Formula	Case	Method	Remark	Result
the reaction WO2Cl2* + H* → WO2Cl* + HCl* on W(110)	-	r2SCAN+rVV10//rev-vdW-DF2	this method puts whole depositions too far uphill; a pose with a barely broken bond is lower	reaction energy for separately adsorbed reactants and products 1.86 eV
a-Ta₂O₅ slab with 4.7 surface OH per nm²	reaction O-H* + Ru(tmm)(CO)3 → O-Ru(CO)3(tmm·H)* (Ru(tmm)(CO)3 = tricarbonyl(trimethylenemethane)ruthenium), 1.27 nm² surface unit cell	HSE06-D3(BJ)//r2SCAN+rVV10	not checked against measurements; one patch of a glass that a learned potential made; the slab has a lower form	E(adsorbed products) − E(separated reactants) -0.97 eV
Si(100)-(2×1):H with one H on each dimer atom	etch step (*Ge)2(*SiH)SiH + F2(g) → (*Ge)2SiHF + *SiHF (F2 breaking the Si-Si dimer bond; Ge in place of two of the site's Si neighbours), surface unit cell of 1.18 nm²	RPBE//r2SCAN+rVV10	not checked against measurements	reaction energy from the separated reactants to the product -6.96 eV; energy of reaction at the most stable site found, referenced to the separated reactants -7.00 eV
amorphous Al2O3 with 7.2 OH per nm²	reaction C6H6O3P* + H* → PhPO3H2 at a full inhibitor layer of phenylphosphonic acid (bound by PhPO3H2 + OH* → PC6H6O3* + H2O; 3.6 per nm²), 1.11 nm² cell	r2SCAN+rVV10	this method missed its lab check on layers' densities and losses; one patch of a glass that a learned potential made; other bonds change too; the slab has a lower form	reaction energy before product desorption 1.57 eV; reaction energy with products at infinite separation 4.34 eV; by-product desorption energy 2.77 eV
Mo (110), bare	reaction MoO2Cl2 → MoO2Cl* + Cl* at a full inhibitor layer of thiophene (bound by thiophene → C4H4S*; 2.6 per nm²), less one molecule per cell,, 1.54 nm² surface unit cell	r2SCAN+rVV10	not checked against measurements	E(adsorbed products) − E(separated reactants) -4.98 eV
CNH₂* dissociation into CNH* and H* on the Si-terminated C49-TiSi₂(021) surface (a < c < b)	-	optB88-vdW//rev-vdW-DF2	not checked against measurements	reaction energy for separately adsorbed reactants and products -0.19 eV
the reaction Ir(Me-amd)(CO)2* + O* → Ir(CO)2* + CH3NC(CH3)(O)NCH3* on Ir(111)	Me-amd: N,N'-dimethylacetamidinate	RPBE//rev-vdW-DF2	this method puts whole depositions too far uphill	reaction energy for separately adsorbed reactants and products 0.93 eV
AlN(101̄0) with Al-NH₂ and N-H surface groups, one on each top Al and N atom	reaction N-H* + N-AlMeCl* → (N)2AlCl* + CH4 (later ligand exchange; following N-H* + AlMe2Cl → N-AlMeCl* + CH4; the grafted Al is bonded to one N and one NH2 of the surface), surface cell area 0.93 nm²	RPBE//r2SCAN+rVV10	not checked against measurements	reaction energy including product desorption, at the best site found -0.22 eV
a-SiO₂ slab with 4.1 surface OH per nm²	reaction Ru(tmm)(CO)3 → Ru(tmm)(CO)2* + CO (Ru(tmm)(CO)3 = tricarbonyl(trimethylenemethane)ruthenium) at a full inhibitor layer of trimethoxy(propyl)silane (bound by Si(nPr)(OMe)3 + H* → SiC5H13O2* + CH4O; 2.8 per nm²), less one molecule per cell,, 1.45 nm² surface unit cell	HSE06-D3(BJ)//r2SCAN+rVV10	not checked against measurements; one patch of a glass that a learned potential made; the separated products may be too high; the slab has a lower form	reaction energy from the separated reactants to the separated products 0.73 eV
the reaction CH3C(C)OH* + O* → CH3C(C)O* + OH* on Ru(0001)	-	rev-vdW-DF2	not checked against measurements	reaction energy for separately adsorbed reactants and products 0.53 eV
the reaction TaH2Cp2* → TaH2(Cp)* + (Cp)* on Si-terminated TaSi2(10-12)	-	r2SCAN+rVV10//rev-vdW-DF2	this method puts whole depositions too far uphill; the surface itself rearranges	reaction energy for separately adsorbed reactants and products -0.87 eV
CH₂CC* dissociation to CHCC* + H* at the (111) surface of nickel	-	r2SCAN+rVV10//rev-vdW-DF2	not checked against measurements	reaction energy for separately adsorbed reactants and products 0.24 eV
H transfer from NH₃* to hfac* to form Hhfac* and NH₂* on the Rh(111) surface	Hhfac: hexafluoroacetylacetone (enol), hfac: hexafluoroacetylacetonate	rev-vdW-DF2	not checked against measurements	reaction energy for separately adsorbed reactants and products 0.20 eV
hydroxylated monoclinic ZrO2(-111), with 4.5 bridging OH per nm²	reaction RuCpEt(CO)2 → Ru(C5H5)(CO)2* + Et* (RuCpEt(CO)2 = dicarbonyl(cyclopentadienyl)(ethyl)ruthenium), 1.33 nm² cell	HSE06-D3(BJ)//r2SCAN+rVV10	not checked against measurements	E(adsorbed products) − E(separated reactants) 0.03 eV
bare TiN(100)	reaction [C5H7O2]* + Mo(NMe2)4 → NMe2* + [C5H7O2]Mo(NMe2)3* (Mo(NMe2)4 = tetrakis(dimethylamido)molybdenum) at a full inhibitor layer of acetylacetone (enol) (bound by Hacac → C5H7O2* + ½ H2; 3.4 per nm²), less one molecule per cell,, 1.78 nm² cell	r2SCAN+rVV10	not checked against measurements; other bonds change too	E(adsorbed products) − E(separated reactants) 0.11 eV
scission of surface-bound CH₃CH(CH₂)NC(CH₂)NC(CH₃)CH₃ into surface-bound CH₃CH(CH₂)NC(CH₂)N and CH₃CCH₃ on the Ni/Si termination of NiSi(111)	-	optB88-vdW//rev-vdW-DF2	not checked against measurements; the surface itself rearranges	reaction energy for separately adsorbed reactants and products -0.40 eV